First-principles data

According to r2SCAN+U, brownmillerite Co2La2O5 has an electric field gradient (EFG) Vzz at lanthanum nuclei of 15.0 ×10²¹ V/m², a ηQ(La) of 0.37, an abs(CQ) for La of 74.5 MHz and a highest La NQR frequency of 15.7 MHz.
At the r2SCAN level, Ni2CoLa (space group No. 160) shows a density of electronic states at εF of 0.55 per eV per atom.
At the HSE06 level, Sr3FeScO6 (space group R-3c) shows a calculated energy band gap of 3.4 eV.
At the HSE06 level, KCr(CO3)(PO4) (space group P21) shows a largest absolute integrated magnetization in any Cr atomic sphere of 1.72 μ_B.
At the r2SCAN level, Y4Rh2Pd (space group R-3m) shows a real part of the dielectric function at 633 nm of -4.3 and an imaginary part of the dielectric function at 633 nm of 16.
At the r2SCAN+SOC level, RaCr2(P2O7)2 (space group P-1) shows a MCA constant of 0.013 MJ/m³ and a magnetocrystalline anisotropy energy of 0.012 meV per magnetic atom.
At the r2SCAN+rVV10 level, C20H5F5 (space group No. 2) shows a formation energy from the elements of 0.0 eV atom⁻¹.
According to r2SCAN, Ir3NbMg2 (space group No. 65) has an average interband dielectric loss factor ε″ over the 800–2500 nm band of 38.
According to HSE06, Fe3Rb5O6 (space group No. 122) has a largest absolute integrated magnetization in any Fe atomic sphere of 3.73 μ_B and a largest absolute integrated magnetization in any O atomic sphere of 0.15 μ_B.
At the r2SCAN shifted to the HSE06 gap level, CeSr2F8 (space group No. 121) shows a n(0) of 1.52, an electronic part of the relative permittivity (εel) of 2.31, a refractive index n (λ = 589 nm) of 1.54, a long-wavelength birefringence of 0.002, a double refraction for 589 nm light of 0.001 and a νd of 38.
At the r2SCAN level, Pt6MnMo (space group No. 123) shows a 4d-projected electron count per Mo site in the occupied bands of 5.1, an occupied Mo 4d band center relative to the Fermi level of -3.60 eV, a 3d-projected electron count per Mn site in the occupied bands of 5.4, an occupied Mn 3d band center relative to the Fermi level of -3.13 eV, a 5d-projected electron count per Pt site in the occupied bands of 8.9 and an occupied Pt 5d band center relative to the Fermi level of -3.80 eV.
According to HSE06, NpBr3Cl (space group No. 51) has a calculated energy band gap of 2.8 eV.
At the r2SCAN level, Ag3Pd4Sc (space group No. 139) shows a shortest Pd–Ag distance of 2.77 Å and a shortest Sc–Pd distance of 2.77 Å.
At the r2SCAN level, FeY4B14 (space group No. 128) shows a maximum integrated spin magnetization within an atomic sphere of 0.60 μ_B and an energy by which the best altermagnetic configuration is favored over the best non-altermagnetic one of -24 meV per magnetic atom.
According to r2SCAN, AuPd6Hf2 (space group No. 12) has a ⟨q_Bader⟩(Hf) of 1.85 e, a ⟨q_Bader⟩(Pd) of -0.50 e and a ⟨q_Bader⟩(Au) of -0.69 e.
According to r2SCAN, Hf2FeGe2 (space group C2/m) has a 4p-projected electron count per Ge site in the occupied bands of 3.1 and an occupied Ge 4p band center relative to the Fermi level of -3.85 eV.